Computed values

When Mo2NiAl3 [R-3m] is calculated with PET-OMat-S (machine-learned potential), the elastic stiffness constant C44 is 106.0 GPa, the Voigt-Reuss-Hill Poisson ratio ν_VRH is 0.219, the longitudinal wave velocity of the polycrystalline aggregate is 6.815 km/s, the transverse wave speed c_T in a polycrystalline solid is 4.090 km/s and the Debye temperature Θ_D from the average sound velocity is 558.6 K.
We ran DFT (PBEsol) on Li2RbPSe2S2 [Fmm2] and found that its average high-frequency dielectric constant is 4.662 and its n_∞ (orientational average) is 2.159.
When ordered Rb0.8K0.2H [R-3m] ((0001) plane strained biaxially by -3%, remaining dimensions unchanged) is calculated with DFT (PBEsol), the minimum optical phonon frequency ω_min at the Γ point (imaginary modes negative) is 36.10 1/cm, the average high-frequency dielectric constant is 3.007, the n_∞ (orientational average) is 1.734 and the birefringence n_∥ − n_⊥ relative to the optic axis is 0.004.
When Mg2ZnN2 [I4/mmm] (uniaxial [100] strain of -1%) is calculated with DFT (PBEsol), the V/N is 11.8 Å³ per atom.
We ran DFT (PBEsol) on Ti2In [Cmcm] ((001) plane strained biaxially by -1.5%) and found that its V/N is 17.5 Å³ per atom.
We ran DFT (r2SCAN) on MgZrF6 [Fm-3m] (remark: without LO-TO splitting) and found that its highest Γ-point phonon frequency is 657 1/cm.
We ran hybrid DFT (HSE06) on pyrochlore Lu2V2O7 (at a pressure of 6 GPa) and found that its V/N is 10.7 Å³ per atom.
We ran DFT (r2SCAN) on ordered Ba0.5Ca0.5F2 [I41/amd] (remark: doubtful) and found that its hole effective mass m_h* harmonically averaged over directions is 3.226 m0.
When In3Al4P7 [R3m] is calculated with HSE12s+SOC, the computed lowest direct band-gap energy E_dir is 2.519 eV.
We ran hybrid DFT (HSE06) on ordered Hg0.5Zn0.5Se0.75Te0.25 [C2] and found that its avg. distance from Hg to its 4 NNs is 2.713 angstrom.
When Pb4SSeTe2 [P3m1] is calculated with TM, the hole effective mass m_h* harmonically averaged over directions is 0.341 m0.
When CuTlGeS4 [I-4] is calculated with DFT (r2SCAN), the bulk modulus K is 39 GPa.
When SrPdSb [P63/mmc] is calculated with hybrid DFT (HSE06), the V/N is 27.4 Å³ per atom.
We ran SG4 on TiAuZnGa [Pmmm] and found that its computed band gap is 0.00 eV.
We ran CAM-B3LYP on Cd3Zn3S2Te4 [P3m1] and found that its V/N is 29.0 Å³ per atom.
We ran rVV10 on ordered In0.5Ga0.5At3 [C2] and found that its V/N is 41.5 Å³ per atom.